crystal; space group; system; theory; average volume per atom [Å^3/atom]
NaIn2GaI4; P2/m; -1.5% uniaxial deformation along [001]; DFT-PBEsol; 36
BaSr2Ca3Mg6; C2/m; -; SevenNet-0 (machine-learned potential); 35